PBEsol on r2SCAN+rVV10 geometries predicts that a free-standing (101) slab of tetragonal (P42/nmc) ZrO2 with 6 cation layers (bare, 1 Ta_Zr + 1 N_O per 45 Å² cell in the top cation layer, hkl on a = 3.6, b = 3.6, c = 5.2 Å) (remark: not checked against measurements) has a Ta solution energy with monoclinic TaON as source and monoclinic ZrO2 as sink of 0.401 eV per Ta and a change in vacuum-level offset upon doping (face nearer the dopants minus far face) of -0.09 eV.
PBEsol on r2SCAN+rVV10 geometries gives an isolated TiO2(101) slab of 6 cation layers cleaved from bulk anatase (I41/amd) ((2×1) surface supercell, unpassivated, 1 Ta_Ti + 1 N_O per 39 Å², dopants in the subsurface (second) cation layer) (remark: not checked against measurements) a solution energy (taking up monoclinic TaON and giving off rutile TiO2) of 0.447 eV per Ta and a change in vacuum-level offset upon doping (face nearer the dopants minus far face) of 0.25 eV.